Computed values

With PBEsol, we obtain for a single Mo adatom at a close-packed step of Ta(110) (remark: the same calculation in r2SCAN+rVV10 missed its lab check on metal adatoms) an adsorption energy at the step's foot, from the free atom (negative if bound) of -6.799 eV. With PBEsol, we obtain for an adsorbed Ru monomer at a type-B step (triangular microfacet) on Pt(111) (remark: the same calculation in r2SCAN+rVV10 missed its lab check on metal adatoms) an adsorption energy at the step's foot, from the free atom (negative if bound) of -6.164 eV. With RPBE, we obtain for an isolated Ru adatom at the B-type step of Ru(0001), triangular microfacet, with every third step-edge site occupied by Bi (remark: the same calculation in r2SCAN+rVV10 missed its lab check on metal adatoms; the adatom is metastable, as it's lower once it enters or rearranges the surface; functionals disagree on its spin; the added element's arrangement is assumed) an adsorption energy at the step's foot, from the free atom (negative if bound) of -5.157 eV. Calculations on Cu adatom at a close-packed Ir(100) step with r²SCAN+rVV10 (remark: this method missed its lab check on metal adatoms) yield an adsorption energy at the step's foot, from the free atom (negative if bound) of -4.686 eV. Calculations on Au adatom at a close-packed Cu(100) step with r²SCAN+rVV10 (remark: this method missed its lab check on metal adatoms) yield an adsorption energy at the step's foot, from the free atom (negative if bound) of -4.151 eV. With r²SCAN+rVV10, we obtain for stepped Mo(110) with a single Mo adatom and a close-packed step having Zn at every second edge position (remark: this method missed its lab check on metal adatoms; the adatom is metastable, as it's lower once it enters or rearranges the surface; the slab's magnetism may be an artefact; the added element's arrangement is assumed) an adsorption energy at the step's foot, from the free atom (negative if bound) of -5.383 eV. With r²SCAN+rVV10, we obtain for a lone Ag adatom at a B-type step edge on the Ag(111) surface (remark: this method missed its lab check on metal adatoms) an adsorption energy at the step's foot, from the free atom (negative if bound) of -2.973 eV. With PBEsol, we obtain for an isolated Rh adatom at an Sb-alloyed A-type step edge on Rh(111) (Sb in alternate edge sites) (remark: the same calculation in r2SCAN+rVV10 missed its lab check on metal adatoms; the adatom is metastable, as it's lower once it enters or rearranges the surface; the added element's arrangement is assumed) an adsorption energy at the step's foot, from the free atom (negative if bound) of -6.039 eV. With r²SCAN+rVV10, we obtain for a single Au adatom at a B step (with a triangular microfacet) of Au(111) (remark: this method missed its lab check on metal adatoms) an adsorption energy at the step's foot, from the free atom (negative if bound) of -3.587 eV. With r²SCAN+rVV10, we obtain for an isolated W adatom at the A-type step (square microfacet) of Al(111) (remark: this method missed its lab check on metal adatoms; the adatom is metastable, as it's lower once it enters or rearranges the surface) an adsorption energy at the step's foot, from the free atom (negative if bound) of -5.574 eV. With r²SCAN+rVV10, we obtain for a single Cu adatom at a close-packed step of fcc Co(100) (remark: this method missed its lab check on metal adatoms) an adsorption energy at the step's foot, from the free atom (negative if bound) of -4.019 eV. With RPBE, we obtain for an isolated palladium adatom at an A step on Pd(111) (remark: the same calculation in r2SCAN+rVV10 missed its lab check on metal adatoms; the slab's magnetism may be an artefact) an adsorption energy at the step's foot, from the free atom (negative if bound) of -2.845 eV.